- SrCo2As2 in I4/mmm, (101) surface, 11.1 Å film: r²SCAN E<sub>vac</sub> − E<sub>F</sub> 4.31 eV
- Al<sub>2</sub>Ga<sub>4</sub>N<sub>3</sub>P<sub>3</sub> in P3m1, neutral missing phosphorus atom (VP) (site 2 of 3), 36 atoms/cell: LDA (remark: doubtful) cell spin magnetic moment 0.000 μ_B, maximum site-projected spin moment 0.000 μ_B
- B2O3 in R-3c, sheet, 2 layers: SCAN theoretical smallest direct gap 6.234 eV
- VZn3 in Pm-3m, neutral V vacancy, 32-atom cell, V-rich: WC (remark: doubtful: it includes the strain energy of another functional's geometry) ΔE<sub>f</sub> 2.36 eV
- ordered As<sub>2</sub>Se<sub>0.5</sub>S<sub>2.5</sub>, sheet: PBEsol electron band mass 0.80 m₀
- CdSb in Pbca, (010) surface, 12.2 Å film: PBE+D3(BJ) theoretical bandgap 0.48 eV; vs expt.: bulk CdSb (orthorhombic, Pbca): band gap = 0.48 eV
- (100)-oriented ClFeO<sub>3</sub>Sr<sub>2</sub> surface in P4/nmm, thickness t = 7.7 Å: PBEsol (remark: not the ground state) net spin moment 0.62 μB/atom
- ordered Sr<sub>0.6</sub>Ca<sub>0.4</sub>O in C2/m, barium dopant on a strontium site (BaSr) (site 2 of 2), 1 in every 9 substituted: LDA unit-cell edge length a 11.60 Å, unit-cell parameter b 3.508 Å, c-axis lattice parameter 8.637 Å, mean dopant-site bond length (CN = 6) 2.606 Å, volumetric strain based on volume per atom 1.881 %
- (11-20)-oriented AsBiGaIn surface in R3m, thickness t = 4.4 Å: r²SCAN ionisation energy 4.87 eV
- Pd<sub>2</sub>Si<sub>2</sub>Th, (100) film, slab thickness of about 10 Å: r²SCAN mean density of states in a window of roughly ±0.2 eV centred on E<sub>F</sub> 0.623 states/eV per atom
- PtCdGa in F-43m: PBE (remark: doubtful: it includes the strain energy of another functional's geometry) mixing enthalpy with respect to Fm-3m PtCd<sub>2</sub> and Fm-3m PtGa<sub>2</sub> 52.41 meV per atom
- O<sub>8</sub>Sc<sub>4</sub>Sn in C2/m, neutral missing oxygen atom (VO) (next to 1 Sc and 2 Sn), 26 atoms/cell: PBEsol average outward breathing displacement of the defect's nearest neighbours -0.067 Å, largest displacement of a host atom 0.291 Å
- (110)-oriented ordered Sn<sub>0.5</sub>Si<sub>0.5</sub>O<sub>2</sub> surface in I4<sub>1</sub>/amd, thickness t = 9.3 Å: PBE EA 6.16 eV
- Co<sub>2</sub>Fe<sub>5</sub>Pd<sub>3</sub> in P4/mmm: PET-OMat-S (machine-learned potential) atomic volume 12.9 Å^3/atom
- ordered In<sub>0.5</sub>Ga<sub>0.5</sub>Se in R3m, sheet, 3 layers thick: PBE0@PBE (remark: doubtful) ionisation energy 6.29 eV
- (11-20)-oriented GePt<sub>2</sub>SiTi<sub>2</sub> surface in R3m, thickness t = 8.3 Å: PBEsol average nearest-neighbor distance 2.475 Å, film thickness measured between the outermost atomic centers 6.404 Å, minimum interatomic distance 2.402 Å
- HfSSe in P63mc, sheet, 3 layers: PBE+D3(BJ) (remark: doubtful) ionisation energy 6.01 eV
- GeMg<sub>3</sub>P<sub>6</sub>Si<sub>2</sub> in P31m: PBEsol formation enthalpy -0.18 eV per atom
- TaW in Cmme, (010) surface, 11.5 Å film: r²SCAN mean density of states in a window of roughly ±0.2 eV centred on E<sub>F</sub> 0.782 states/eV per atom
- O<sub>3</sub>RbSb in Pm-3m: SevenNet-0 (machine-learned potential) atomic volume 13.7 Å^3/atom
- SSe<sub>3</sub>SnZr in Cm, sheet, 2 layers thick: PBE+D3(BJ) (remark: doubtful) EA 5.32 eV
- Au in Im-3m: PBE+SOC (remark: doubtful) mean density of states in a window of roughly ±0.2 eV centred on E<sub>F</sub> 0.293 states/eV per atom
- (0001)-oriented BiRb<sub>3</sub> surface in P6<sub>3</sub>/mmc, thickness t = 11.6 Å: optB86b-vdW ionisation energy 2.38 eV
- (100)-oriented Ge<sub>2</sub>Hf<sub>3</sub> surface in P4/mbm, thickness t = 10.8 Å: PBE mean density of states in a window of roughly ±0.2 eV centred on E<sub>F</sub> 0.878 states/eV per atom
- monoclinic ZrO2 in P21/c, (010) surface, 10.5 Å film: r²SCAN EA 1.27 eV; vs expt.: ZrO2 (phase not stated): electron affinity = 2.4 eV
- (001)-oriented NaCl-type magnesium selenide surface, thickness t = 13.6 Å: MACE-MPA-0+D3(BJ) (machine-learned potential) surface formation energy 0.59 J m⁻²
- Br<sub>6</sub>NiSn in R3: HSEsol maximum site-projected spin moment 1.578 μ_B
- BiGaO3 in C2/m: PBE unit-cell edge length a 12.34 Å, unit-cell parameter b 3.241 Å, c-axis lattice parameter 7.169 Å, ρ 7.860 g/cm3, average nearest-neighbor distance 2.049 Å, β (conventional cell) 105.7 deg
- MgF<sub>2</sub> (magnesium fluoride) in Pa-3, (001) surface, thickness t = 7.4 Å: r²SCAN ionisation energy 8.57 eV
- (001)-oriented silver perrhenate scheelite surface, thickness t = 8.7 Å: MACE-MPA-0 (machine-learned potential) surface formation energy 0.25 J m⁻²
- LaRhO<sub>3</sub> (lanthanum rhodate) in Pnma, (100) surface, thickness t = 5.7 Å: LDA average nearest-neighbor distance 2.044 Å, film thickness measured between the outermost atomic centers 4.848 Å, minimum interatomic distance 1.946 Å
- InAl4P3As2 in R3m: PBE unit-cell edge length a 4.019 Å, c-axis lattice parameter 49.24 Å, ρ 3.366 g/cm3, average nearest-neighbor distance 2.418 Å, minimum interatomic distance 2.369 Å